{"formula": "bare RuO2(110) slab", "case": "recoil ejection of O from the surface, momentum imparted along the outward normal to the topmost atom, O, held to the surface by 2 O-Ru bonds, 1.18 nm² surface cell at 0 K", "xc": "r²SCAN molecular dynamics", "remark": "not checked against measurements; r2SCAN probably overstates the slab's magnetism", "threshold recoil energy [eV]": 5.86, "ratio of the threshold recoil energy to the frozen-atom removal energy": 1.05}
{"formula": "Cl-exchanged hydroxylated monoclinic HfO2(-111) slab with 2.3 terminal and 2.3 bridging OH nm⁻² and 3.1 Cl nm⁻² in place of OH", "case": "recoil ejection of Hf from the surface, 0 K, 1.31 nm² cell, Hf kicked outward along the normal, 5 Hf-O and 2 Hf-Cl bonds to the surface, 1.83 Å below the topmost atom", "xc": "r²SCAN molecular dynamics", "remark": "not checked against measurements; may be off, as the trajectory didn't conserve energy well; it passes close to another atom", "threshold recoil energy (at which the Hf leaves as HfCl2O) [eV]": 19.8}
{"formula": "initially unterminated α-Al2O3(0001) carrying O-to-2 F replacements at 0.7 per nm²", "case": "recoil ejection of AlF from the surface, AlF kicked collectively along the outward normal, 2 Al–O + 1 Al–F bonds to the surface, Al depth 1.63 Å below the top atom, cell area 1.37 nm², 0 K", "xc": "r²SCAN molecular dynamics", "remark": "not checked against measurements; the threshold for a recoil of one of its atoms alone could be quite different", "threshold recoil energy [eV]": 14.9, "ratio of the threshold recoil energy to the frozen-atom removal energy": 1.39}
{"formula": "Si0.5Ge0.5(100)-(2×1), with one H on each dimer atom, then modified (H replaced by F: 4.9 per nm²)", "case": "recoil ejection of Ge from the surface, kick along the outward normal to the Ge atom, which has 2 Ge-Si and 1 Ge-Ge bonds to the surface and lies 2.62 Å below the highest atom, 1.22 nm² cell at 0 K", "xc": "r²SCAN molecular dynamics", "remark": "not checked against measurements; a weaker kick sends it skimming sideways, and might free it in the end", "threshold recoil energy [eV]": 7.36, "ratio of the threshold recoil energy to the frozen-atom removal energy": 1.29}